Simulation summary

gas-phase protonolysis TS for MoCl₅ + H₂O₂ → Mo(OOH)Cl₄ + HCl, doublet reaction channel by ωB97X-D3(BJ) -> Mo-Cl distance (breaking bond) 2.62 Å, Mo-Cl Mayer bond order (breaking bond) 0.57, H-O distance (breaking bond) 1.36 Å, H-O Mayer bond order (breaking bond) 0.26, Mo-O distance (forming bond) 2.00 Å, Mo-O Mayer bond order (forming bond) 0.80
gas-phase reaction MoOCl4 + Si(O)(OSiH3)2 → MoO(OSiCl(OSiH3)2)Cl3, second reactant: a molecular model of a silanone, which is an Si=O; surface modeled: silica by ωB97X-D3(BJ) (remark: the new group bends back onto the metal, which a surface may not allow) -> Mo-Cl distance (broken bond, in the product) 3.18 Å, Mo-Cl Mayer bond order (broken bond, in the product) 0.17, Mo-O distance (new bond in the product) 1.85 Å, Mo-O Mayer bond order (new bond in the product) 0.97, Si-Cl distance (new bond in the product) 2.05 Å, Si-Cl Mayer bond order (new bond in the product) 1.09
gaseous MoCl3(NCMe)⁺, triplet, cation of: (acetonitrile)trichloromolybdenum by ωB97X-D3(BJ) -> Mo-Cl distance (center to ligand) 2.192 Å, Mo-N distance 2.033 Å, Cl-Mo-Cl angle 116 degrees, Cl-Mo-N angle 101 degrees
gaseous MoCl2Br2, name: dibromodichloromolybdenum by ωB97X-D3(BJ) -> Mo-Cl distance (center to ligand) 2.220 Å, Mo-Br distance (center to ligand) 2.362 Å, Br-Mo-Br angle 108 degrees, smallest Br-Mo-Cl angle 109 degrees, largest Br-Mo-Cl angle 110 degrees, Cl-Mo-Cl angle 111 degrees